First-principles data

Task: estimate the r2SCAN result for LaNiO3 [No. 74].
Answer: electronic density of states near the Fermi level (within about 0.2 eV) 0.291 states/eV per atom

Q: What does PBEsol give for CrMnPt6 [No. 123] (biaxially strained by -1% in the (110) plane)?
A: The cell volume per atom is 14 Å³ per atom.